Computed values

Within r2SCAN on rescaled PBEsol geometries, an unsupported nanowire of diameter 0.59 nm with its axis along [100], made of Co (Fm-3m, #225) (9 atoms/cell, competing magnetic order, max. local moment 2.16 μB, net 18.31 μB/cell) is found to have a relative energy per 9-atom cell (above its spin state with moments of up to 2.14 μB that sum to 18.03 μB) of 0.424 eV.

A free-standing 0.57 nm diameter [010] nanowire of Ni2Si (Pnma) (9 atoms per repeat, as Ni6Si3, in a competing spin state with moments of up to 0.17 μB that sum to 0.32 μB) was studied in r²SCAN, where its relative energy per 9-atom cell (above its nonmagnetic state) equals 0.00 eV.